Calculations on a coherent W film on TiN(111) whose next N plane is entirely O with r2SCAN+rVV10 yield a lower principal misfit strain (positive if stretched) (against its own bcc (110)) of -5.5 %, a higher principal misfit strain (positive if stretched) (against its own bcc (110)) of 15.7 % and a biaxial misfit strain (positive if stretched) (against fcc (111) at the same volume per atom) of 6.0 %.

Calculations on an O atom (neighbours Ga at 1.83 Å (which has 4 O), Ga at 1.91 Å (5 O), Ga at 1.93 Å (6 O)) in Ga2O3 with an amorphous structure (non-defective cell, melt-quench realization 2, spectrum broadened by 1 eV, photon energies calibrated using the experimental ZnO peak) with LAK with a full core hole on r2SCAN geometries (remark: such values missed their lab check; a learned potential made the glass) yield an onset of the O K-edge absorption (where the cross-section reaches 0.25 Mb) of 533.03 eV, a centroid of the O K-edge absorption (over 528 to 548 eV) of 538.81 eV, a peak energy of the O K-edge absorption (1st of 2 peaks) of 534.9 eV and a peak energy of the O K-edge absorption (2nd of 2 peaks) of 541.8 eV.

Calculations on the reaction F* + HfCl4 → Cl* + HfFCl3 on a-Si3N4 surface at coverages of 4.3 nm⁻² for F and 4.3 nm⁻² for NH (1.16 nm² supercell) with HSE06-D3(BJ)//r2SCAN+rVV10 (remark: r2SCAN+rVV10 missed its lab check on barriers; its edge-sharing tetrahedra may be unusually reactive; one patch of a glass that a learned potential made; the slab has a lower form) yield an activation barrier (from the adsorbed state) of 1.14 eV and a transition-state energy (relative to the separated reactants) of -0.02 eV.

With ωB97X-D3(BJ), we obtain for gaseous SnF(dmamp)⁻ (doublet, rearranged, anion of: (1-dimethylamino-2-methyl-2-propoxo)fluorotin) a Sn-F distance of 2.042 Å, a Sn-O distance of 2.063 Å and a Sn-N distance of 4.572 Å.